When a (100)-oriented surface of Rh2O3(II)-type Fe2O3 (Pbcn) (13.8 Å film) is calculated with PBEsol+DMFT, the largest lasting moment of a d shell in the paramagnet is 4.749 μB and the largest instantaneous moment of a d shell is 4.772 μB.
We ran PBEsol+DMFT on a neutral Fe antisite on the Co site in Zr-Fe-Co compound ZrFeCo4 (F-43m) (24-atom cell) and found that its largest lasting moment of a d shell in the paramagnet is 2.627 μB and its largest instantaneous moment of a d shell is 2.811 μB.
When a (100)-oriented surface of W-Ag compound W5Ag3 (Immm) (8.3 Å film) is calculated with PBEsol, the density of states within about 0.2 eV of the Fermi level is 0.802 states/eV per atom.
We ran PBEsol on hafnium zirconium nitride (Hf3ZrN3) (R3m) and found that its volume is 13.1 Å³ per atom.
We ran r2SCAN on a neutral Hf vacancy defect in rutile HfO2 (P42/mnm) (24-atom cell) and found that its mean outward shift of the defect site's first shell of neighbours is 0.167 Å and its largest shift of a host atom is 0.174 Å.
We ran HSEsol on Nb substituting for Zr in AlB2-type B2Zr (1 in 8) and found that its density of states within about 0.4 eV of the Fermi level is 0.126 states/eV per atom.
When CCrMoN (P3m1) is calculated with PBEsol (remark: without LO-TO splitting), the highest zone-center phonon frequency is 714 cm⁻¹.
When IRb4Sn2Te9 (Cm) (close pair) is calculated with HSE06 (remark: doubtful: it includes the strain energy of another functional's geometry), the interaction energy of the pair (negative for attraction) is -0.631 eV.
We ran HSE06 on the (010) surface of InGa2PSb2 (Cm) (6.4 Å film) and found that its electron affinity is 4.38 eV.
We ran optB86b-vdW on a neutral Sn antisite on the Nb site (site 1 of 2) in tin hafnium niobium sulfide (SnHfNb2S8) (P2/m) (24-atom cell) and found that its density of states within about 0.4 eV of the Fermi level is 0.384 states/eV per atom.
We ran SOGGA on TaNbW2Co12 (P3m1) and found that its density of states within about 0.4 eV of the Fermi level is 0.936 states/eV per atom.
When zinc vanadium oxide (Zn3V2O8) (R-3m) is calculated with HISS, the mean electron effective mass is 3.33 electron masses.